First-principles data

* HfZrO4 [Pc], Au on Hf's site, an ordered alloy, in its lowest form at each charge: HSE (remark: not checked against measurements) relaxation volume in charge state -1 with the Fermi level at the valence band maximum 1.1 Å3, charge-state -1 relaxation volume, Fermi level pinned to the conduction band edge -0.7 Å3, formation energy shift per percent of tensile biaxial (001) strain, q = -1, at E_F = E_V 60 meV/%, formation energy strain slope, uniaxial tension ∥ [100], q = -1, E_F − E_VBM = 0 2 meV/%
* beta-trisilicon tetranitride, substitutional Hg impurity at the Si site, ground-state configuration in each charge state: DD-r²SCAN (remark: not checked against measurements) V_rel (q = 0) 16.0 Å3
* rock-salt TiC [Fm-3m], Ag on Ti's site: r²SCAN (remark: not checked against measurements) defect relaxation volume 3.3 Å3, rate of change of formation energy with (001) in-plane biaxial tensile strain -81 meV/%, strain derivative of the defect formation energy under uniaxial tension along [100] -33 meV/%
* Ti [P63/mmc], B migration by the interstitial mechanism, at the highest saddle for diffusion in three dimensions, B next to 6 Ti: r²SCAN (remark: rough, from a coarse k-mesh) defect relaxation volume 10.4 Å3
* metallic rhodium [Fm3̄m], S interstitial: r²SCAN ΔV_rel, 216-site supercell 19.6 Å3, shortest defect–Rh distance 2.13 angstrom, Bader charge of the S defect atom -0.20 e
* monoclinic hafnium dioxide [P2₁/c], W-vacancy pair (W_Hf–V_O), ground-state configuration in each charge state: DD-r²SCAN (remark: not checked against measurements) relaxation volume in charge state -1 with the Fermi level at the valence band maximum 1.4 Å3, charge-state -1 relaxation volume, Fermi level pinned to the conduction band edge 0.1 Å3
* rhodium monosilicide [Pnma], vacancy on the Si sublattice: r²SCAN ΔV_rel, 192-site supercell -4.3 Å3, minimum distance between the vacant lattice site and Rh 2.43 angstrom
* iridium, Zn-vacancy complex (Zn_Ir–V_Ir), at the lowest point of the migration energy curve: RPBE (remark: the same calculation in PBEsol missed its lab check) defect relaxation volume -5.2 Å3
* CoSi [P213], Mg on Si's site: r²SCAN ΔV_rel, 216-site supercell 5.2 Å3, shortest defect–Co distance 2.40 angstrom, Bader charge of the Mg defect atom 1.60 e
* dizirconium silicide [I4/mcm], interstitial Zr, non-split, open-site interstitial, lowest E_f of those found: r²SCAN ΔV_rel, 96-site supercell 25.5 Å3
* L12 scandium trialuminide, substitutional Hf impurity at the Al site: RPBE (remark: not checked against measurements) defect relaxation volume 12.7 Å3, (dE_f/dε_∥)_min over orientations, (001) biaxial strain, tension positive -115 meV/%, maximum dE_f/dε over defect orientations for biaxial tensile strain in the (001) plane -80 meV/%, lowest slope of formation energy vs. tensile strain among defect orientations, uniaxial stress along [100] -62 meV/%, strain derivative of the defect formation energy for uniaxial stress along [100] (tensile strain positive), maximum over defect orientations -33 meV/%
* ScAl [Pm3̄m], substitutional Cl impurity at the Sc site: r²SCAN (remark: may depend on the cell's size) ΔV_rel, 216-site supercell 11.6 Å3, shortest defect–Sc distance 2.61 angstrom, Cl defect-atom offset from the site center, Δr 0.50 angstrom, Bader charge of the Cl defect atom -0.94 e
* InGaZnO4 [P2/m], Zn on Ga's site, with its cations ordered, in its lowest form at each charge: HSE (remark: not checked against measurements) V_rel (q = 0) 3.8 Å3
* beta-gallia, C-F pair (C_O–F_O), ground-state configuration in each charge state: HSE (remark: not checked against measurements) relaxation volume in charge state +1 with the Fermi level at the valence band maximum 7.6 Å3, charge-state +1 relaxation volume, Fermi level pinned to the conduction band edge 15.0 Å3, formation energy shift per percent of tensile biaxial (001) strain, q = +1, at E_F = E_V -278 meV/%, formation energy strain slope, uniaxial tension ∥ [100], q = +1, E_F − E_VBM = 0 -89 meV/%
* platinum, Hf at a substitutional site: GGA-PBEsol (remark: this method missed its lab check) defect relaxation volume 3.5 Å3, rate of change of formation energy with (111) in-plane biaxial tensile strain -49 meV/%, strain derivative of the defect formation energy under uniaxial tension along [100] -11 meV/%
* carbon [Fd3̄m], As-vacancy complex (As_C–V_C), ground-state configuration in each charge state: r²SCAN V_rel (q = 0) 5.2 Å3, minimum dE_f/dε over defect orientations for biaxial tensile strain in the (001) plane, charge state 0 -300 meV/%, biaxial strain coefficient of the defect formation energy ((001) plane, tensile positive), highest value over all orientations, charge state 0 -241 meV/%, strain derivative of the defect formation energy for uniaxial stress along [110] (tensile strain positive), charge state 0, minimum over defect orientations -319 meV/%, dE_f/dε for uniaxial stress ∥ [110] (ε > 0 in tension, q = 0, max. over orientations) 37 meV/%
* W [Im-3m], Ge on W's site: GGA-PBEsol (remark: this method missed its lab check) defect relaxation volume -1.4 Å3, rate of change of formation energy with (110) in-plane biaxial tensile strain 33 meV/%, strain derivative of the defect formation energy under uniaxial tension along [100] 12 meV/%
* B2 ruthenium monoaluminide, substitutional Ta impurity at the Al site: r²SCAN (remark: not checked against measurements) defect relaxation volume 5.2 Å3, rate of change of formation energy with (001) in-plane biaxial tensile strain -77 meV/%, strain derivative of the defect formation energy under uniaxial tension along [100] -26 meV/%
* titanium(III) nitride, substitutional Au impurity at the Ti site: RPBE (remark: not checked against measurements) defect relaxation volume 8.4 Å3, (dE_f/dε_∥)_min over orientations, (001) biaxial strain, tension positive -215 meV/%, maximum dE_f/dε over defect orientations for biaxial tensile strain in the (001) plane -208 meV/%, lowest slope of formation energy vs. tensile strain among defect orientations, uniaxial stress along [100] -90 meV/%, strain derivative of the defect formation energy for uniaxial stress along [100] (tensile strain positive), maximum over defect orientations -85 meV/%
* diamond cubic Si [Fd-3m], Te on Si's site next to interstitial F, in its lowest form at each charge: r²SCAN V_rel (q = 0) 20.4 Å3
* zirconium [P6₃/mmc], vacancy-trapped oxygen, nearest neighbors of O: 5 Zr: r²SCAN (remark: rough, from a coarse k-mesh) defect relaxation volume -6.0 Å3
* tetragonal rutile tin(IV) oxide, substitutional Cu impurity at the Sn site, ground-state configuration in each charge state: HSEsol (remark: not checked against measurements) relaxation volume in charge state -1 with the Fermi level at the valence band maximum -4.7 Å3, charge-state -1 relaxation volume, Fermi level pinned to the conduction band edge -13.3 Å3
* zinc-blende Si₀.₅Ge₀.₅ [F4̄3m], Co interstitial, atomically ordered alloy, global-minimum geometry for each charge state q: HSE (remark: the spin is unsure; not checked against measurements) V_rel (q = 0) 5.3 Å3, dE_f/dε for biaxial strain in the (001) plane, tension positive, q = 0 -37 meV/%, ∂E_form/∂ε for [110] uniaxial loading with free lateral relaxation, tensile strain positive, charge 0 -18 meV/%
* rutile GeO2 [P42/mnm], vacancy of Ge next to interstitial H, in its lowest form at each charge: HSEsol (remark: not checked against measurements) relaxation volume in charge state -2 with the Fermi level at the valence band maximum 5.5 Å3, charge-state -2 relaxation volume, Fermi level pinned to the conduction band edge -11.1 Å3
* beta-carborundum, substitutional Mg impurity at the Si site, ground-state configuration in each charge state: HSE (remark: not checked against measurements) V_rel (q = 0) 7.6 Å3, minimum dE_f/dε over defect orientations for biaxial tensile strain in the (001) plane, charge state 0 -175 meV/%, biaxial strain coefficient of the defect formation energy ((001) plane, tensile positive), highest value over all orientations, charge state 0 -131 meV/%, strain derivative of the defect formation energy for uniaxial stress along [110] (tensile strain positive), charge state 0, minimum over defect orientations -121 meV/%, dE_f/dε for uniaxial stress ∥ [110] (ε > 0 in tension, q = 0, max. over orientations) -64 meV/%
* C54 titanium disilicide [Fddd], substitutional Ni impurity at the Ti site: GGA-PBEsol (remark: not checked against measurements) defect relaxation volume -5.1 Å3, rate of change of formation energy with (001) in-plane biaxial tensile strain 92 meV/%, strain derivative of the defect formation energy under uniaxial tension along [100] 59 meV/%
* wurtzite AlN [P63mc], Co on Al's site, in its lowest form at each charge: DD-r²SCAN (remark: not checked against measurements) V_rel (q = 0) 1.9 Å3, dE_f/dε for biaxial strain in the (001) plane, tension positive, q = 0 -42 meV/%, strain derivative of the defect formation energy for uniaxial stress along [100] (tensile strain positive), charge state 0, minimum over defect orientations -19 meV/%, dE_f/dε for uniaxial stress ∥ [100] (ε > 0 in tension, q = 0, max. over orientations) -7 meV/%
* columbium, Si-vacancy complex (Si_Nb–V_Nb), at the lowest point of the migration energy curve: r²SCAN (remark: the same calculation in PBEsol missed its lab check) defect relaxation volume -13.9 Å3
* alpha-elemental tantalum, Sb at a substitutional site: RPBE (remark: the same calculation in PBEsol missed its lab check) defect relaxation volume 2.9 Å3, rate of change of formation energy with (110) in-plane biaxial tensile strain -34 meV/%, strain derivative of the defect formation energy under uniaxial tension along [100] -8 meV/%
* zircon-type hafnium(IV) silicate, substitutional F impurity at the O site, ground-state configuration in each charge state: DD-r²SCAN (remark: a doubtful state; not checked against measurements) relaxation volume in charge state -1 with the Fermi level at the valence band maximum 4.7 Å3, charge-state -1 relaxation volume, Fermi level pinned to the conduction band edge 0.8 Å3, formation energy shift per percent of tensile biaxial (001) strain, q = -1, at E_F = E_V 2 meV/%, dE_f/dε for uniaxial stress ∥ [100] (ε > 0 in tension, q = -1, E_F = E_VBM, min. over orientations) -17 meV/%, upper limit over orientations of the formation energy vs. tensile strain slope, uniaxial stress along [100], charge -1, Fermi energy at the valence band edge 19 meV/%
* zirconium trialuminide [I4/mmm], C interstitial, tetragonal D0₂₃ phase, Pearson symbol tI16: r²SCAN ΔV_rel, 200-site supercell 8.0 Å3, shortest defect–Al distance 2.02 angstrom, Bader charge of the C defect atom -3.29 e
* zinc monoxide, Cu-vacancy pair (Cu_Zn–V_O), ground-state configuration in each charge state: DD-r²SCAN (remark: not checked against measurements) relaxation volume in charge state -1 with the Fermi level at the valence band maximum -11.3 Å3, charge-state -1 relaxation volume, Fermi level pinned to the conduction band edge -13.7 Å3, formation energy shift per percent of tensile biaxial (001) strain, q = -1, at E_F = E_V 140 meV/%, dE_f/dε for uniaxial stress ∥ [100] (ε > 0 in tension, q = -1, E_F = E_VBM, min. over orientations) 29 meV/%, upper limit over orientations of the formation energy vs. tensile strain slope, uniaxial stress along [100], charge -1, Fermi energy at the valence band edge 43 meV/%